1. lithium tellurate (P4$_1$22): SOGGA (remark: doubtful: it includes the strain energy of another functional's geometry) E$_{form}$ -1.6 eV atom⁻¹
2. Zn$_2$Pd$_4$Ca (I4/mmm): PET-OMAD-S (machine-learned potential) E$_{form}$ -0.5 eV atom⁻¹
3. BaRuO4 (P21/c): DFT-r2SCAN E$_{form}$ -1.8 eV atom⁻¹
4. Hg$_2$Ca$_3$As$_4$ (C2/m): r2SCAN+SOC (remark: doubtful: it includes the strain energy of another functional's geometry) E$_{form}$ -0.9 eV atom⁻¹
5. Al$_2$Ga$_3$InMn$_6$ (Cm): DFT-PBEsol E$_{form}$ -0.1 eV atom⁻¹
6. AlCuRu (F-43m): DFT (LDA) E$_{form}$ 0.2 eV atom⁻¹
7. Mo$_4$TiZr$_3$Ge$_4$ (Pm): DFT (LDA) (remark: doubtful: it includes the strain energy of another functional's geometry) E$_{form}$ -0.6 eV atom⁻¹
8. Nb$_5$Ta (F-43m): r2SCAN+SOC E$_{form}$ 0.1 eV atom⁻¹
9. Ga$_4$N$_3$As (Cm): DFT-HSE06 (remark: doubtful: it includes the strain energy of another functional's geometry) E$_{form}$ -0.2 eV atom⁻¹
10. Ni$_4$Ti$_3$ZrGe$_4$ (P-43m): DFT-PBEsol E$_{form}$ -0.8 eV atom⁻¹
11. CsClF$_6$ (R-3): DFT-HSE06 E$_{form}$ -1.1 eV atom⁻¹
12. CoHfSi$_3$ (Cmmm): PET-OMat-S (machine-learned potential) E$_{form}$ -0.6 eV atom⁻¹
13. Cu$_2$ScCaGe$_2$ (P-3m1): MS2 (remark: doubtful: it includes the strain energy of another functional's geometry) E$_{form}$ -0.6 eV atom⁻¹
14. Sb2SSe2 (R-3m): rev-vdW-DF2 E$_{form}$ -0.3 eV atom⁻¹
15. ordered CdSe$_{0.2}$Te$_{0.8}$ (Imm2): PET-OMat-S (machine-learned potential) E$_{form}$ -0.5 eV atom⁻¹
16. NiCo$_3$Yb$_2$Si$_4$ (C222): DFT-r2SCAN E$_{form}$ -0.7 eV atom⁻¹
17. CuZn3Ga (Cmcm): rev-vdW-DF2 (remark: doubtful: it includes the strain energy of another functional's geometry) E$_{form}$ 0.0 eV atom⁻¹
18. HfZr3Se6 (R3): PET-MAD-S 1.6 (machine-learned potential) E$_{form}$ -1.6 eV atom⁻¹
19. Ag$_3$Sc$_2$Mg$_2$ (R-3m): BLYP (remark: doubtful: it includes the strain energy of another functional's geometry) E$_{form}$ -0.2 eV atom⁻¹
20. Lu$_8$CNO$_6$ (Fm-3m): DFT-PBEsol E$_{form}$ -2.5 eV atom⁻¹
21. ZnCd$_4$Se$_2$S$_3$ (P1): PBEsol+D3(BJ) (remark: doubtful: it includes the strain energy of another functional's geometry) E$_{form}$ -0.6 eV atom⁻¹
22. In$_2$ZnCu$_2$Se$_2$S$_3$ (Cm): SG4 (remark: doubtful: it includes the strain energy of another functional's geometry) E$_{form}$ -0.5 eV atom⁻¹
23. WSi (P4/nmm): DFT-r2SCAN E$_{form}$ -0.2 eV atom⁻¹
24. HfSr$_2$Te$_4$ (Pbam): DFT-PBEsol E$_{form}$ -1.2 eV atom⁻¹